Simulation summary

1. hexagonal CrPdP(10-10) (P-62m), film thickness 21.9 Å: GGA-PBEsol near-Fermi-level density of states (DOS, window half-width ≈ 0.2 eV) 0.419 states/eV per atom, spin polarization near the Fermi level 53.48 %, maximum atom-resolved spin moment 3.171 μ_B
2. Ir2CuO6 (P42/mnm), (100) surface, 8.9 Å film: GGA-PBEsol near-Fermi-level density of states (DOS, window half-width ≈ 0.2 eV) 0.652 states/eV per atom